The Sb_{P} defect (site 6 of 8) in orthorhombic BaP10 in Cmc21, no. 36 (substitution level 1/60) was studied in HSE06, where its substitutional energy equals 0.89 eV. Within PBEsol, Se substituting for O (site 3 of 3) in La3SnO3 in P-1 (1 in 12) is found to have a substitutional energy of 3.18 eV. Zn substituting for Ga in Mg2RuGa3 in R-3m (1 in 12) was studied in SevenNet-0 (machine-learned potential), where its substitutional energy equals 0.24 eV. Within HSE06, the Ge_{As} defect (site 1 of 2) in hexagonal K2Mo3As3 in P-6m2, no. 187 (substitution level 1/12) (remark: doubtful: it includes the strain energy of another functional's geometry) is found to have a substitutional energy of 1.18 eV. Within PBEsol, the Ge_{Sb} defect (site 1 of 3) in monoclinic BiSb3S6 in P21/m, no. 11 (substitution level 1/12) is found to have a substitutional energy of 0.46 eV. Within HSE06, the Ag_{Pb} defect (site 5 of 6) in monoclinic Pb6S2Se3Te in Pm, no. 6 (substitution level 1/12) (remark: doubtful: it includes the strain energy of another functional's geometry) is found to have a substitutional energy of 1.68 eV. Within PBEsol, the Pd_{Co} defect in tetragonal CoSn2 (cobalt distannide) in I4/mcm, no. 140 (substitution level 1/8) is found to have a substitutional energy of -0.69 eV. Within SOGGA, the P_{O} defect (next to 2 Ca and 3 Ti) in orthorhombic CaTi2O4 in Cmcm, no. 63 (substitution level 1/24) (remark: doubtful: it includes the strain energy of another functional's geometry) is found to have a substitutional energy of 6.51 eV. The S_{B} defect in orthorhombic ruthenium diboride (substitution level 1/16) was studied in MACE-MPA-0 (machine-learned potential), where its substitutional energy equals 2.03 eV. Within HSE06, Li substituting for Mg (6-fold site) in Mg2PdO4 in Imma (1 in 16) (remark: doubtful: it includes the strain energy of another functional's geometry) is found to have a substitutional energy of 4.32 eV. The Ga_{Si} defect in orthorhombic dibarium silicate in Pnma, no. 62 (substitution level 1/4) was studied in AM05 (remark: doubtful: it includes the strain energy of another functional's geometry), where its substitutional energy equals 5.94 eV. The Cd_{Ga} defect (14-fold site) in cubic ScRuGa3 in Pm-3m, no. 221 (substitution level 1/18) was studied in MS-PBEl (remark: doubtful: it includes the strain energy of another functional's geometry), where its substitutional energy equals 0.27 eV. The Cu_{Ni} defect (site 1 of 2) in triclinic Hf2TiPd2Ni2Sb4 in P1, no. 1 (substitution level 1/6) was studied in PBEsol, where its substitutional energy equals 0.81 eV. Within WC, the Pb_{Pt} defect (site 2 of 2) in rhombohedral Pt2Cu4Al9 in R3, no. 146 (substitution level 1/4) (remark: doubtful: it includes the strain energy of another functional's geometry) is found to have a substitutional energy of 5.41 eV. Within HSE06, the Pb_{Al} defect in orthorhombic In2AlBP4 in Amm2, no. 38 (substitution level 1/4) (remark: doubtful: it includes the strain energy of another functional's geometry) is found to have a substitutional energy of 2.86 eV. Within LDA, the As_{Te} defect (site 1 of 2) in rhombohedral ordered InTe0.5Se0.25S0.25 in R3m, no. 160 (substitution level 1/8) (remark: doubtful: it includes the strain energy of another functional's geometry) is found to have a substitutional energy of 1.05 eV.